DFT results

The (010) facet of Hf6C5O in C2/m, monoclinic (t_film = 4.9 Å) was studied in r2SCAN, where its ⟨dNN⟩ equals 2.253 Å, its height difference between the highest and lowest nuclei in the film equals 3.140 Å and its minimum nearest-neighbour distance equals 2.229 Å.
Within PBEsol, PdScSi in P31m, trigonal is found to have a DOS within ~0.4 eV of EF of 0.534 states/eV per atom.
Within MACE-MPA-0 (machine-learned potential), AlNi2Mo in P4/mmm, tetragonal is found to have an average volume per atom of 12.5 Å³/atom.
WMo2BaSe3 in P21/m, monoclinic was studied in PET-MAD-S 1.6 (machine-learned potential), where its bulk elastic modulus equals 51 GPa.
Phosphorus incorporated on the nitrogen sublattice (next to 4 Al and 2 In) in Al3InSc2N6 in Pmm2, orthorhombic (1 of 24 replaced) was studied in MACE-MPA-0 (machine-learned potential), where its substitutional energy equals 2.51 eV.
Within PBEsol, Ir2Sc3Mg in P4/mmm, tetragonal is found to have a bulk elastic modulus of 83 GPa.
The neutral cesium self-interstitial in HfCu3Cs2F12 in R-3m, rhombohedral (36-atom cell, μi = μi(pure element)) was studied in SevenNet-l3i5 (machine-learned potential) (remark: not the ground state), where its E_f equals -2.48 eV.
The (110) surface of half-Heusler LuPtSb in F-43m (11.4 Å film) was studied in HISS, where its calculated bandgap equals 0.18 eV.
Cd2TeSe in Pmc21 was studied in HSE06, where its conduction-band effective mass equals 0.10 m₀.
Within HSEsol, a sheet of CaI2 in R-3m (4 layers) is found to have a CBM depth below vacuum of 2.61 eV.
Within vdW-DF3-opt2, Sb2H8IBr in P4mm, tetragonal is found to have an E_f of 0.07 eV/atom.
The (100) surface of LaPd5Ag2 in I4/mmm (4.2 Å film) was studied in MACE-MPA-0 (machine-learned potential), where its surface energy per unit area equals 1.04 J m⁻².